We ran BEEF-vdW on rev-vdW-DF2 geometries on an ordered monolayer of the carboxylic acid C19H38O2 (R-COOH → RCOO* + ½ H2, R = octadecyl) on bare Pd(111) (5.09 molecules per nm², 1 per cell) (remark: not checked against measurements; r2SCAN+rVV10's magnetism here may be an artefact) and found that its energy change per molecule on reaction of the gas with the uncoated surface (negative if energy is released) is -0.87 eV and its bare-substrate work function is 5.48 eV.

When an ordered monolayer of the silanetriol C10H7F17O3Si (O-H* + R-Si(OH)3 → O-Si(OH)2R* + H2O, R = 1H,1H,2H,2H-perfluorodecyl) on hydroxylated wurtzite ZnO(0001), with 5.6 bridging OH per nm² (2.22 molecules per nm², 2 per cell) is calculated with r²SCAN+rVV10 on rev-vdW-DF2 geometries (remark: not checked against measurements; the polar slab has an unscreened field; the silanes aren't cross-linked; protons moved, so the layer isn't quite the equation's product; includes a rearrangement of the surface), the energy change per molecule on reaction of the gas with the uncoated surface (negative if energy is released) is -2.26 eV.